Compound, Symmetry, Functional, Photon energy at which the direct absorption coefficient reaches 1 μm⁻¹ [eV], Calculated optical absorption onset relative to Eg [eV], Photon energy at which the direct absorption coefficient reaches 10 μm⁻¹ [eV], Optical absorption coefficient for vertical transitions at a wavelength of 589 nm [per μm], Ideal solar cell efficiency for a 0.5 μm thick absorber with direct absorption only [%]
Rb3CdBr5, "I4/mcm, tetragonal", r²SCAN+rVV10 shifted to the HSE06 gap, 4.28, 0.18, 5.21, 0.00, 0.0